DFT results

Task: estimate the PBEsol result for Cd₈IrCu₃ (Pm3̄m).
Answer: K0 76 GPa